Calculated properties

TaWSi4(010) (Cmmm), 15.9 Å thick layer
functional: PBEsol
surface energy γ: 2.49 J m⁻²

TiCoNi2Al2(11-20) (P3m1), 6.2 Å thick layer
functional: vdW-DF2
remark: doubtful: it includes the strain energy of another functional's geometry
surface energy γ: 1.55 J m⁻²

chalcopyrite ZnSnAs2 (I-42d), (110) surface, 4.1 Å film
functional: optB88-vdW
surface energy γ: 0.58 J m⁻²

rutile HfO2(001), 8.0 Å thick layer
functional: LDA
remark: doubtful: it includes the strain energy of another functional's geometry
surface energy γ: 2.38 J m⁻²

TiS (P-6m2), (11-20) surface, 9.6 Å film
functional: MACE-MPA-0 (machine-learned potential)
surface energy γ: 1.34 J m⁻²

CuPt-ordered Ga2PAs(11-20) (R3m), 8.0 Å thick layer
functional: PBE
surface energy γ: 0.64 J m⁻²

InGaSTe(100) (Pmn2_1), 8.2 Å thick layer
functional: PBEsol
surface energy γ: 0.22 J m⁻²

Ru(111) (Fm-3m), 19.8 Å thick layer
functional: EAM (force field)
surface energy γ: 2.67 J m⁻²

Zr2TiC3(001) (Immm), 14.6 Å thick layer
functional: PBEsol
remark: doubtful: it includes the strain energy of another functional's geometry
surface energy γ: 3.41 J m⁻²

Al3P2As(11-20) (P3m1), 7.8 Å thick layer
functional: PBE+D3(BJ)
remark: doubtful: it includes the strain energy of another functional's geometry
surface energy γ: 1.08 J m⁻²

CoTe (P63/mmc), (10-10) surface, 13.3 Å film
functional: PBEsol
surface energy γ: 0.70 J m⁻²

monoclinic Ga2O3(001), 22.3 Å thick layer
functional: MACE-MPA-0 (machine-learned potential)
surface energy γ: 0.93 J m⁻²